DFT results

At the r²SCAN+rVV10 level, CaIn2As2Se2S2 (R-3m, rhombohedral) shows a shear modulus of 16 GPa and an E-modulus of 41 GPa.
According to Boltzmann transport with scattering in proportion to the density of states (r²SCAN's bands fitted to HSE06's, with spin-orbit coupling), BiSb3Te6 (R-3m, rhombohedral) (temperature: 600, bands: hse06, doping: 19) has a Seebeck coefficient α at 600 K for 10¹⁹ cm⁻³ electron doping with relaxation time τ ∝ 1/DOS of -119 μV K⁻¹ and a Seebeck coefficient at 600 K and a hole concentration of 10¹⁹ cm⁻³ (scattering rate proportional to the DOS) of 101 μV K⁻¹.
According to DFT-r2SCAN, NaDyF4 (P1, triclinic) has a volume of 12 Å3/atom.
According to DFT-r2SCAN, Hf3Zr2C2 (P21/m, monoclinic) has a current spin polarisation (positive for majority spin) of 0.00 %, a minimum plasma frequency over all directions of 1.22 eV, a highest Drude plasma frequency along any direction of 3.07 eV, a ρλ product of 28.4 10⁻¹⁶ Ω m², a resistivity–mean free path product along the most favorable axis of 18.2 10⁻¹⁶ Ω m² and a highest ρλ among the transport axes of 89.8 10⁻¹⁶ Ω m².
At the DFT-r2SCAN level, Na2CrO2 (P-3m1) shows a volume of 13 Å3/atom.
According to DFT-PBEsol, the (310) surface of HfTiNb2 (F-43m) has a work function Φ of 3.7 eV.
According to r²SCAN+rVV10, Li2CdSnS4 (Pmn21) (no spin) has a K_0 of 42 GPa.
At the r²SCAN+rVV10 level, KAgSe2 (P4/mbm, tetragonal) shows a magnetic moment per atom of 0.0 Bohr magnetons per atom.
At the DFT-r2SCAN level, HeSi (Fd-3m, cubic) shows a theoretical energy band gap of 2.0 eV.
At the DFT-r2SCAN level, CoRu2B (Pnma, orthorhombic) shows a K_0 of 275 GPa.
At the DFT-r2SCAN level, the L12 Fe3Pt (221) surface (Pm-3m, cubic) shows a work function Φ of 4.5 eV.
At the DFT-r2SCAN level, Zn2ZrMo4N8 (P2/m, monoclinic) shows a volume of 10 Å3/atom.
At the DFT-r2SCAN level, In4S3 (C2/m, monoclinic) (temperature: 300) shows a lattice contribution to the thermal conductivity at 300 K, maximized over direction (Boltzmann equation, r2SCAN functional) of 0.90 W/(m·K), a directionally averaged lattice thermal conductivity κ_l at 300 K for a monoisotopic composition (Peierls–Boltzmann equation, r2SCAN) of 0.56 W/(m·K), a four-phonon (4ph) share of scattering among the phonons responsible for heat transport at 300 K from the Peierls–Boltzmann equation in r2SCAN of 23.0 %, a phonon MFP at 50% of cumulative κ_L at 300 K from the Boltzmann transport equation with r2SCAN of 3.5 nm, an aa component of the lattice thermal conductivity tensor at 300 K (BTE with r2SCAN force constants) of 0.39 W/(m·K) and a phonon thermal conductivity along b at 300 K from r²SCAN Boltzmann transport calculations of 0.90 W/(m·K).
According to DFT-HSE06, Na3In2Hf4N8F (P3m1, trigonal) has a magnetic moment per atom of 0.0 Bohr magnetons per atom.
At the r²SCAN with the coupling to phonons level, Ti2Nb7Ag3Cd4 (P4/mmm, tetragonal) (spin-orbit: if heavy) shows a Sommerfeld coefficient γ (r2SCAN, SOC-corrected where applicable) of 67.33 mJ/(mol K²).
According to r²SCAN+rVV10, NaBiW2O8 (P-1, triclinic) has a density of 7.70 g/cm^3, a formation energy with respect to competing phases of 16 meV/atom and a cohesive energy (E_coh) of 5.79 eV/atom.